First-principles data

OFR2 run on Ni2GaP, (010)-oriented film, about 8 Å thick (on the ordered crystal's own axes) finished: density of states within about 0.2 eV of the Fermi level = 0.558 states/eV per atom
r2SCAN meta-GGA run on Sc3Ir2Co in Cmmm, (010) surface, 20.1 Å film finished: density of states within about 0.2 eV of the Fermi level = 0.424 states/eV per atom, spin polarisation near the Fermi level = -11.65 %, largest spin moment on one atom = 1.565 μB
N12 run on Mg5Rh6Bi in Cmmm, no. 65, (010) facet, 19.8 Å film finished: density of states within about 0.2 eV of the Fermi level = 0.426 states/eV per atom
r2SCAN meta-GGA run on Pd3Ag in Pm-3m, (311) surface, 10.6 Å film finished: density of states within about 0.2 eV of the Fermi level = 1.105 states/eV per atom
r2SCAN meta-GGA run on VRu3 in P6_3/mmc, no. 194, (10-10) facet, 4.7 Å film finished: density of states within about 0.2 eV of the Fermi level = 1.392 states/eV per atom
DFT (PBEsol) run on CaRuO3, (001)-oriented film, about 8 Å thick (remark: doubtful) finished: density of states within about 0.2 eV of the Fermi level = 0.540 states/eV per atom, spin polarisation near the Fermi level = -17.91 %, largest spin moment on one atom = 1.026 μB
WC run on TiNb in P4/mmm, no. 123, (110) facet, 12.1 Å film finished: density of states within about 0.2 eV of the Fermi level = 1.525 states/eV per atom
MS0 run on VFe2Pd6 in Fmmm, no. 69 (remark: doubtful) finished: density of states within about 0.2 eV of the Fermi level = 0.586 states/eV per atom, spin polarisation near the Fermi level = -45.44 %, largest spin moment on one atom = 3.326 μB
DFT-LDA run on η-Ti3N2 in R-3m, (11-20) surface, 6.0 Å film finished: density of states within about 0.2 eV of the Fermi level = 0.789 states/eV per atom
WC run on PdIn2 in Fddd, no. 70, (010) facet, 4.9 Å film finished: density of states within about 0.2 eV of the Fermi level = 0.596 states/eV per atom
HSE06 hybrid DFT run on CaCu4Zn2 in I4/mmm, no. 139, (101) facet, 7.8 Å film finished: density of states within about 0.2 eV of the Fermi level = 0.360 states/eV per atom
rVV10 run on HfTi2Se6 in P-31m, no. 162, 2D sheet, 2 layers finished: density of states within about 0.2 eV of the Fermi level = 0.272 states/eV per atom
r2SCAN meta-GGA run on In2PAs in P4/mmm, no. 123, (110) facet, 5.6 Å film (remark: doubtful) finished: density of states within about 0.2 eV of the Fermi level = 0.527 states/eV per atom
DFT-LDA run on Sc4SiSe3 in I4/mmm, no. 139 finished: density of states within about 0.2 eV of the Fermi level = 0.420 states/eV per atom
HSE06 hybrid DFT run on TiNbO4, (110)-oriented film, about 7 Å thick ({100} on the underlying tetragonal axes), with S for the outermost O finished: density of states within about 0.2 eV of the Fermi level = 0.248 states/eV per atom
r2SCAN meta-GGA run on ZrGe in Pnma, no. 62, (110) facet, 6.8 Å film finished: density of states within about 0.2 eV of the Fermi level = 0.600 states/eV per atom